Computed values

According to HSE, ordered Mg0.2Zn0.8S0.2Te0.8 in I-4m2 (uniaxially strained by +4.5% along [110], zero transverse strain) has an avg. NN distance r_NN of 2.639 Å, a distance from zinc to the closest atom in its first coordination shell of 2.495 Å and a distance from Zn to its farthest first-shell neighbor of 2.689 Å.
At the RPA@r2SCAN level, HgTe in F-43m (remark: doubtful: it includes the strain energy of another functional's geometry) shows an energy per atom referenced to the P63/mmc structure of -158.8 meV/atom.
According to HSE, Cs4RhO4 in C2/m has a largest local magnetic moment (spin contribution) of 1.704 Bohr magnetons.
According to r²SCAN, FeCo2Ni9 in P4/mmm (at 4 GPa) has a cell length a of 3.459 Å, a unit-cell parameter c of 10.55 Å, a crystallographic density D_x of 9.239 g/cm³ and an avg. NN distance r_NN of 2.446 Å.
According to MS2, BaMgO2 in P4/nmm (remark: doubtful: it includes the strain energy of another functional's geometry) has a ΔE_f of -2.76 eV per atom.
At the PET-MAD-S 1.6 (machine-learned potential) level, ScBi4Se7 in P-3m1 (remark: doubtful: it includes the strain energy of another functional's geometry) shows a ΔE_f of -0.68 eV per atom.
At the rVV10 level, C10H10At2N2Pd in C2/m (remark: doubtful) shows a conduction-band effective mass of 0.37 m_e.
According to LDA, MnPd4 in P-1 (remark: doubtful: it includes the strain energy of another functional's geometry) has a ΔE_f of -0.05 eV per atom.